Calculated properties

Calculations on interstitial Re in diamond cubic Si (Fd-3m) (charge 0, spin 1/2, about D2 symmetry, nucleus: Si with 4 Si at 2.35 to 2.39 Å and 1 Re at 2.72 Å, 2.72 Å from the atom with the most spin, mean of 2 alike, the lower in isotropic coupling's size of 2 such) with DFT-HSE06 (remark: sensitive to the k-mesh; rough, as it's sensitive to the k-mesh; the isotropic part lacks core polarization) yield an isotropic ²⁹Si hyperfine coupling a of 13.0 MHz and an axial ²⁹Si hyperfine coupling b (A∥ = a + 2b) of -0.65 MHz.
With r²SCAN+rVV10, we obtain for the etch step (*O)2SiF2 + HCl(g) + H2O(g) → (*O)SiClF2 + *OH + H2O(g) (HCl breaking the Si-O back bond, with H2O as the proton's relay; once the site has reacted with 1 HF) on hydroxylated low-cristobalite SiO2(101) with 4.9 non-geminal silanols per nm² (1.63 nm² surface cell) (remark: not checked against measurements; a better way to the gas may need less) a desorption energy of the gaseous product of 0.65 eV.
With TASK, we obtain for missing O atom with H added, near the boundary of amorphous Al2O3 on amorphous InGaZn4O7 (within non-crystalline InGaZn4O7, 6.4 Å from interface no. 1) (remark: one site in one model; the glass itself may hold the carrier; the passivant doesn't stay bonded at the defect; includes a wider rearrangement of the stack; the same calculation in HSE06 missed its lab check) a transition level above valence band of amorphous InGaZn4O7 (+3/+1) of 1.29 eV.
Calculations on an In atom (neighbours O at 2.09, 2.09, 2.11, 2.14 and 2.17 Å; nearest metal In at 3.14 Å; 2.36 Å from the defect) at an O vacancy (charge +1; the missing O was bonded to 3 In and 2 Zn; nearest metals In at 2.4 Å, Zn at 2.4 Å, In at 2.5 Å, Zn at 2.5 Å and In at 2.6 Å) in a-In–Ga–Zn–O with cation ratio In:Ga:Zn = 4:1:1 with LAK on r²SCAN geometries (remark: not checked against measurements; a learned potential made the glass; it may ionize in a larger cell; the isotropic part lacks core polarization; this form is never the stable one in HSE06) yield an isotropic ¹¹⁵In hyperfine coupling of 59.8 MHz, a principal ¹¹⁵In hyperfine value (smallest in size) of 56.4 MHz, a principal ¹¹⁵In hyperfine value (middle in size) of 56.7 MHz and a principal ¹¹⁵In hyperfine value (largest in size) of 66.2 MHz.
Calculations on interstitial H in loosely packed, low-density amorphous InGaZnO4 (4.75 g/cm³) (averaged over samples, EF at the CBM, relative to ½H2) with DFT-r2SCAN (remark: a learned potential made the glass; the activation energy is too high, to judge by measurements) yield a lowest formation energy plus long-range migration barrier (charge +1) of 0.41 eV.
With r²SCAN+rVV10, we obtain for beryllium- and silicon-codoped wurtzite AlN, with 25% and 25% of cation sites occupied, respectively (zero stress, one Al24Be12Si12N48 special quasirandom structure (SQS), single-domain) (remark: not checked against measurements) an elastic constant C11 of 413 GPa, an elastic constant C12 of 125 GPa, an elastic constant C13 of 101 GPa, an elastic constant C33 of 414 GPa and an elastic constant C44 of 130 GPa.
With harmonic transition-state theory on RPBE//rev-vdW-DF2, we obtain for surface decomposition of H2O* to OH* + H* on the Si termination of NiSi2(111) a log10 of the forward rate constant in s⁻¹ (200 °C) of 7.5, a log10 of the forward rate constant in s⁻¹ (300 °C) of 8.3, a log10 of the forward rate constant in s⁻¹ (400 °C) of 8.9, a log10 of the backward rate constant in s⁻¹ (300 °C, per site at unit coverages) of -2.0 and a log10 of the reaction probability per collision from the gas (300 °C) of -7.5.
Calculations on the gas-phase reaction Al(C2H5)2(MeCp) → Al(C2H5)(MeCp) + C2H5 with rev-vdW-DF2//PBE0-D3(BJ) (remark: not checked against measurements) yield a reaction enthalpy at 298 K of 275.6 kJ/mol.